We ran PBE on the indium gallium aluminum nitride In$_3$GaAl$_2$N$_6$ in P3m1, #156 (-0.8% [11$\bar{2}$0] uniaxial strain) and found that its mean transverse strain ε$_{trans}$ is 0.208 %.